First-principles data

1. ZnB₄Ge [Pmmm, #47]: PET-OMat-S (machine-learned potential) volume 9.8 Å³ per atom
2. GaBNAs [P6̄m2, #187]: r2SCAN+D3(BJ) (remark: doubtful: the gap is so narrow that the bands may be inverted) hole mass (harmonic mean over directions) 0.111 m_e
3. SnCdO2 [P4mm]: PBE+D3(BJ) (remark: doubtful) lattice constant a 3.968 Å
4. wurtzite gallium nitride, (112̄0) plane strained biaxially by +3%, remaining dimensions unchanged: GW (G0W0@PBE) calculated smallest direct gap 2.045 eV; vs expt.: unstrained GaN (P63mc): band gap = 3.4 eV (bulk)